Calculated properties

gaseous AsOF, name: fluorooxoarsenic
functional: binary-encounter-Bethe (BEB) theory on Hartree-Fock orbitals with an ωB97M-V threshold
remark: not checked against measurements
total ionization cross section at an incident electron energy of 12 eV: 0.0262 Å²
total ionization cross section at an incident electron energy of 15 eV: 0.359 Å²
total ionization cross section at an incident electron energy of 20 eV: 1.26 Å²
total ionization cross section at an incident electron energy of 30 eV: 2.93 Å²
total ionization cross section at an incident electron energy of 50 eV: 4.56 Å²
total ionization cross section at an incident electron energy of 70 eV: 5.13 Å²

gaseous SiCl3(OAc), name: (acetato)trichlorosilane
functional: binary-encounter-Bethe (BEB) theory on Hartree-Fock orbitals with an ωB97M-V threshold
remark: not checked against measurements
total ionization cross section at an incident electron energy of 12 eV: 0.136 Å²
total ionization cross section at an incident electron energy of 15 eV: 1.19 Å²
total ionization cross section at an incident electron energy of 20 eV: 4.78 Å²
total ionization cross section at an incident electron energy of 30 eV: 10.6 Å²
total ionization cross section at an incident electron energy of 50 eV: 15.9 Å²
total ionization cross section at an incident electron energy of 70 eV: 17.3 Å²

gaseous BCl3(PH3), name: trichloro(phosphine)boron
functional: binary-encounter-Bethe (BEB) theory on Hartree-Fock orbitals with an ωB97M-V threshold
remark: not checked against measurements
total ionization cross section at an incident electron energy of 12 eV: 0.300 Å²
total ionization cross section at an incident electron energy of 15 eV: 2.07 Å²
total ionization cross section at an incident electron energy of 20 eV: 5.76 Å²
total ionization cross section at an incident electron energy of 30 eV: 10.9 Å²
total ionization cross section at an incident electron energy of 50 eV: 14.9 Å²
total ionization cross section at an incident electron energy of 70 eV: 15.5 Å²

gaseous SeOF, name: fluorooxoselenium
functional: binary-encounter-Bethe (BEB) theory on Hartree-Fock orbitals with an ωB97M-V threshold
remark: not checked against measurements
total ionization cross section at an incident electron energy of 12 eV: 0.126 Å²
total ionization cross section at an incident electron energy of 15 eV: 0.457 Å²
total ionization cross section at an incident electron energy of 20 eV: 1.30 Å²
total ionization cross section at an incident electron energy of 30 eV: 2.97 Å²
total ionization cross section at an incident electron energy of 50 eV: 4.63 Å²
total ionization cross section at an incident electron energy of 70 eV: 5.21 Å²

gaseous SiFCl2Br, name: bromodichlorofluorosilane
functional: binary-encounter-Bethe (BEB) theory on Hartree-Fock orbitals with an ωB97M-V threshold
remark: not checked against measurements
total ionization cross section at an incident electron energy of 12 eV: 0.0678 Å²
total ionization cross section at an incident electron energy of 15 eV: 1.10 Å²
total ionization cross section at an incident electron energy of 20 eV: 3.92 Å²
total ionization cross section at an incident electron energy of 30 eV: 8.05 Å²
total ionization cross section at an incident electron energy of 50 eV: 11.5 Å²
total ionization cross section at an incident electron energy of 70 eV: 12.3 Å²

gaseous HN3, name: hydrazoic acid
functional: binary-encounter-Bethe (BEB) theory on Hartree-Fock orbitals with an ωB97M-V threshold
remark: not checked against measurements
total ionization cross section at an incident electron energy of 12 eV: 0.117 Å²
total ionization cross section at an incident electron energy of 15 eV: 0.512 Å²
total ionization cross section at an incident electron energy of 20 eV: 1.21 Å²
total ionization cross section at an incident electron energy of 30 eV: 2.69 Å²
total ionization cross section at an incident electron energy of 50 eV: 4.15 Å²
total ionization cross section at an incident electron energy of 70 eV: 4.65 Å²

gaseous SnCl2, name: tin dichloride
functional: binary-encounter-Bethe (BEB) theory on Hartree-Fock orbitals with an ωB97M-V threshold
remark: not checked against measurements
total ionization cross section at an incident electron energy of 12 eV: 0.327 Å²
total ionization cross section at an incident electron energy of 15 eV: 1.86 Å²
total ionization cross section at an incident electron energy of 20 eV: 4.59 Å²
total ionization cross section at an incident electron energy of 30 eV: 7.83 Å²
total ionization cross section at an incident electron energy of 50 eV: 10.1 Å²
total ionization cross section at an incident electron energy of 70 eV: 10.2 Å²

gaseous InMeCl2, name: dichloro(methyl)indium
functional: binary-encounter-Bethe (BEB) theory on Hartree-Fock orbitals with an ωB97M-V threshold
remark: not checked against measurements
total ionization cross section at an incident electron energy of 12 eV: 0.139 Å²
total ionization cross section at an incident electron energy of 15 eV: 1.62 Å²
total ionization cross section at an incident electron energy of 20 eV: 4.68 Å²
total ionization cross section at an incident electron energy of 30 eV: 8.60 Å²
total ionization cross section at an incident electron energy of 50 eV: 12.0 Å²
total ionization cross section at an incident electron energy of 70 eV: 12.7 Å²

gaseous InMeBr2, name: dibromo(methyl)indium
functional: binary-encounter-Bethe (BEB) theory on Hartree-Fock orbitals with an ωB97M-V threshold
remark: not checked against measurements
total ionization cross section at an incident electron energy of 12 eV: 0.569 Å²
total ionization cross section at an incident electron energy of 15 eV: 2.78 Å²
total ionization cross section at an incident electron energy of 20 eV: 6.39 Å²
total ionization cross section at an incident electron energy of 30 eV: 10.7 Å²
total ionization cross section at an incident electron energy of 50 eV: 13.9 Å²
total ionization cross section at an incident electron energy of 70 eV: 14.4 Å²

gaseous SiMe3Cl, name: chlorotrimethylsilane
functional: binary-encounter-Bethe (BEB) theory on Hartree-Fock orbitals with an ωB97M-V threshold
remark: not checked against measurements
total ionization cross section at an incident electron energy of 12 eV: 0.369 Å²
total ionization cross section at an incident electron energy of 15 eV: 1.61 Å²
total ionization cross section at an incident electron energy of 20 eV: 5.22 Å²
total ionization cross section at an incident electron energy of 30 eV: 10.3 Å²
total ionization cross section at an incident electron energy of 50 eV: 14.3 Å²
total ionization cross section at an incident electron energy of 70 eV: 15.0 Å²

gaseous AuCl, name: gold monochloride
functional: binary-encounter-Bethe (BEB) theory on Hartree-Fock orbitals with an ωB97M-V threshold
remark: not checked against measurements; its ionization threshold is unsure; Hartree-Fock's electronic state may differ from DFT's
total ionization cross section at an incident electron energy of 12 eV: 0.629 Å²
total ionization cross section at an incident electron energy of 15 eV: 1.83 Å²
total ionization cross section at an incident electron energy of 20 eV: 4.11 Å²
total ionization cross section at an incident electron energy of 30 eV: 6.93 Å²
total ionization cross section at an incident electron energy of 50 eV: 9.11 Å²
total ionization cross section at an incident electron energy of 70 eV: 9.52 Å²

gaseous ZnHCl, name: chlorohydridozinc
functional: binary-encounter-Bethe (BEB) theory on Hartree-Fock orbitals with an ωB97M-V threshold
remark: not checked against measurements
total ionization cross section at an incident electron energy of 12 eV: 0.0924 Å²
total ionization cross section at an incident electron energy of 15 eV: 1.09 Å²
total ionization cross section at an incident electron energy of 20 eV: 2.69 Å²
total ionization cross section at an incident electron energy of 30 eV: 4.67 Å²
total ionization cross section at an incident electron energy of 50 eV: 6.24 Å²
total ionization cross section at an incident electron energy of 70 eV: 6.54 Å²

gaseous Si(O)MeF, name: fluoro(methyl)oxosilicon
functional: binary-encounter-Bethe (BEB) theory on Hartree-Fock orbitals with an ωB97M-V threshold
remark: not checked against measurements
total ionization cross section at an incident electron energy of 12 eV: 0.161 Å²
total ionization cross section at an incident electron energy of 15 eV: 0.689 Å²
total ionization cross section at an incident electron energy of 20 eV: 2.03 Å²
total ionization cross section at an incident electron energy of 30 eV: 4.52 Å²
total ionization cross section at an incident electron energy of 50 eV: 6.89 Å²
total ionization cross section at an incident electron energy of 70 eV: 7.63 Å²

gaseous PClBr2, name: dibromochlorophosphine
functional: binary-encounter-Bethe (BEB) theory on Hartree-Fock orbitals with an ωB97M-V threshold
remark: not checked against measurements
total ionization cross section at an incident electron energy of 12 eV: 0.444 Å²
total ionization cross section at an incident electron energy of 15 eV: 2.28 Å²
total ionization cross section at an incident electron energy of 20 eV: 5.82 Å²
total ionization cross section at an incident electron energy of 30 eV: 10.2 Å²
total ionization cross section at an incident electron energy of 50 eV: 13.4 Å²
total ionization cross section at an incident electron energy of 70 eV: 13.7 Å²

gaseous SO2I2, name: diiododioxosulfur
functional: binary-encounter-Bethe (BEB) theory on Hartree-Fock orbitals with an ωB97M-V threshold
remark: not checked against measurements
total ionization cross section at an incident electron energy of 12 eV: 0.588 Å²
total ionization cross section at an incident electron energy of 15 eV: 2.59 Å²
total ionization cross section at an incident electron energy of 20 eV: 5.75 Å²
total ionization cross section at an incident electron energy of 30 eV: 10.0 Å²
total ionization cross section at an incident electron energy of 50 eV: 13.3 Å²
total ionization cross section at an incident electron energy of 70 eV: 13.9 Å²

gaseous CrO2F, name: fluorodioxochromium
functional: binary-encounter-Bethe (BEB) theory on Hartree-Fock orbitals with an ωB97M-V threshold
remark: not checked against measurements; its ionization threshold is unsure; Hartree-Fock's electronic state may differ from DFT's
total ionization cross section at an incident electron energy of 12 eV: 0.0101 Å²
total ionization cross section at an incident electron energy of 15 eV: 0.103 Å²
total ionization cross section at an incident electron energy of 20 eV: 0.801 Å²
total ionization cross section at an incident electron energy of 30 eV: 2.61 Å²
total ionization cross section at an incident electron energy of 50 eV: 4.58 Å²
total ionization cross section at an incident electron energy of 70 eV: 5.44 Å²

gaseous TiCl4, name: titanium tetrachloride
functional: binary-encounter-Bethe (BEB) theory on Hartree-Fock orbitals with an ωB97M-V threshold
remark: not checked against measurements; Hartree-Fock's electronic state may differ from DFT's
total ionization cross section at an incident electron energy of 12 eV: 0.0489 Å²
total ionization cross section at an incident electron energy of 15 eV: 1.23 Å²
total ionization cross section at an incident electron energy of 20 eV: 5.05 Å²
total ionization cross section at an incident electron energy of 30 eV: 9.93 Å²
total ionization cross section at an incident electron energy of 50 eV: 13.9 Å²
total ionization cross section at an incident electron energy of 70 eV: 14.7 Å²

gaseous BCl3(NHMe2), name: trichloro(dimethylamine)boron
functional: binary-encounter-Bethe (BEB) theory on Hartree-Fock orbitals with an ωB97M-V threshold
remark: not checked against measurements
total ionization cross section at an incident electron energy of 12 eV: 0.345 Å²
total ionization cross section at an incident electron energy of 15 eV: 2.21 Å²
total ionization cross section at an incident electron energy of 20 eV: 6.29 Å²
total ionization cross section at an incident electron energy of 30 eV: 12.3 Å²
total ionization cross section at an incident electron energy of 50 eV: 17.5 Å²
total ionization cross section at an incident electron energy of 70 eV: 18.6 Å²

gaseous ReO3(NH2), name: amidotrioxorhenium
functional: binary-encounter-Bethe (BEB) theory on Hartree-Fock orbitals with an ωB97M-V threshold
remark: not checked against measurements; Hartree-Fock's electronic state may differ from DFT's
total ionization cross section at an incident electron energy of 12 eV: 0.0601 Å²
total ionization cross section at an incident electron energy of 15 eV: 0.471 Å²
total ionization cross section at an incident electron energy of 20 eV: 2.00 Å²
total ionization cross section at an incident electron energy of 30 eV: 5.08 Å²
total ionization cross section at an incident electron energy of 50 eV: 8.15 Å²
total ionization cross section at an incident electron energy of 70 eV: 9.25 Å²

gaseous TaCl5(CO), name: carbonylpentachlorotantalum
functional: binary-encounter-Bethe (BEB) theory on Hartree-Fock orbitals with an ωB97M-V threshold
remark: not checked against measurements; its ionization threshold is unsure; Hartree-Fock's electronic state may differ from DFT's
total ionization cross section at an incident electron energy of 12 eV: 0.121 Å²
total ionization cross section at an incident electron energy of 15 eV: 1.61 Å²
total ionization cross section at an incident electron energy of 20 eV: 6.39 Å²
total ionization cross section at an incident electron energy of 30 eV: 13.2 Å²
total ionization cross section at an incident electron energy of 50 eV: 19.1 Å²
total ionization cross section at an incident electron energy of 70 eV: 20.4 Å²

gaseous SnClBr3, name: tribromochlorotin
functional: binary-encounter-Bethe (BEB) theory on Hartree-Fock orbitals with an ωB97M-V threshold
remark: not checked against measurements
total ionization cross section at an incident electron energy of 12 eV: 0.127 Å²
total ionization cross section at an incident electron energy of 15 eV: 2.51 Å²
total ionization cross section at an incident electron energy of 20 eV: 7.17 Å²
total ionization cross section at an incident electron energy of 30 eV: 12.8 Å²
total ionization cross section at an incident electron energy of 50 eV: 16.8 Å²
total ionization cross section at an incident electron energy of 70 eV: 17.1 Å²

gaseous AsH2(CF3), name: (trifluoromethyl)arsine
functional: binary-encounter-Bethe (BEB) theory on Hartree-Fock orbitals with an ωB97M-V threshold
remark: not checked against measurements
total ionization cross section at an incident electron energy of 12 eV: 0.163 Å²
total ionization cross section at an incident electron energy of 15 eV: 0.700 Å²
total ionization cross section at an incident electron energy of 20 eV: 1.95 Å²
total ionization cross section at an incident electron energy of 30 eV: 4.47 Å²
total ionization cross section at an incident electron energy of 50 eV: 6.99 Å²
total ionization cross section at an incident electron energy of 70 eV: 7.86 Å²

gaseous SOBr2, name: thionyl bromide
functional: binary-encounter-Bethe (BEB) theory on Hartree-Fock orbitals with an ωB97M-V threshold
remark: not checked against measurements
total ionization cross section at an incident electron energy of 12 eV: 0.233 Å²
total ionization cross section at an incident electron energy of 15 eV: 1.71 Å²
total ionization cross section at an incident electron energy of 20 eV: 4.30 Å²
total ionization cross section at an incident electron energy of 30 eV: 7.89 Å²
total ionization cross section at an incident electron energy of 50 eV: 10.8 Å²
total ionization cross section at an incident electron energy of 70 eV: 11.4 Å²

gaseous SnCl3(OEt), name: trichloro(ethoxo)tin
functional: binary-encounter-Bethe (BEB) theory on Hartree-Fock orbitals with an ωB97M-V threshold
remark: not checked against measurements
total ionization cross section at an incident electron energy of 12 eV: 0.250 Å²
total ionization cross section at an incident electron energy of 15 eV: 1.66 Å²
total ionization cross section at an incident electron energy of 20 eV: 5.94 Å²
total ionization cross section at an incident electron energy of 30 eV: 12.1 Å²
total ionization cross section at an incident electron energy of 50 eV: 17.4 Å²
total ionization cross section at an incident electron energy of 70 eV: 18.5 Å²